Calculated properties

Ti₂InN in #166 by optB88-vdW -> near-Fermi-level density of states (DOS, window half-width ≈ 0.2 eV) 0.625 states/eV per atom, avg. Fermi velocity vF 2.365 10⁵ m/s
W₂GaC in #160 by LDA -> near-Fermi-level density of states (DOS, window half-width ≈ 0.2 eV) 0.612 states/eV per atom, avg. Fermi velocity vF 4.399 10⁵ m/s
BaYB2O6 in R-3 by HISS (remark: doubtful: the average over energy may be far from the value at the Fermi level itself, and can even change the other way) -> near-Fermi-level density of states (DOS, window half-width ≈ 0.2 eV) 0.753 states/eV per atom
CaY₃Pt₄Cd₂ in #5 by r2SCAN -> near-Fermi-level density of states (DOS, window half-width ≈ 0.2 eV) 0.522 states/eV per atom